DFT results

Crystal  Space group  Case  Method  Remark  Result
HfNbPtS6  P3m1, #156  -  HSE06+D3(BJ)  -  theoretical band gap 0.00 eV
LaScAl2O6  P-3m1, #164  under uniaxial strain of +1.5% in the [11-20] direction  LAK  -  theoretical smallest direct gap 4.449 eV
RbCuGe2  P4_2/mmc, #131  -  DFT-PBEsol  doubtful: it relaxed to a cell whose proportions differ from the given one's by over 8%  lowest optical phonon at the zone centre (negative if imaginary) -68.53 cm⁻¹
In9Al3O2  P-3m1, #164  -  BEEF-vdW  -  density of states within about 0.4 eV of the Fermi level 0.389 states/eV per atom
MnPd3Ag4  Immm, #71  -  MACE-MPA-0 (machine-learned potential)  -  bulk modulus 108 GPa
TiCoBi  F-43m, #216  -  DFT-PBEsol  -  volume 17.5 Å³/atom
La5Nb2O12  C2/m, #12  under uniaxial strain of +1.5% in the [100] direction  DFT-HSE06  -  density of states within about 0.4 eV of the Fermi level 0.075 states/eV per atom
Ba2ScFeO6  P4/mmm, #123  magnetic ordering: 120° spiral  rVV10  -  net moment 0.00 μB/atom
B2PN  I-42d  -  DFT-PBEsol  -  elastic constant C13 126.2 GPa; elastic constant C33 462.4 GPa; elastic constant C44 258.7 GPa; Poisson's ratio (Hill average) 0.146; Vickers hardness (empirical estimate) 34.00 GPa; longitudinal speed of sound in a polycrystal 12.93 km/s
W2Mo2Se3Te5  Cm  at 8 GPa  mTASK  -  hole mass (harmonic mean over directions) 0.916 m_e
Na2LaRuO6  Fm-3m, #225  -  BEEF-vdW  -  lowest optical phonon at the zone centre (negative if imaginary) -145.4 cm⁻¹
3R-AgAlO2  -  under uniaxial strain of -0.75% in the [11-20] direction  DFT-r2SCAN  doubtful  hole mass (harmonic mean over directions) 1.133 m_e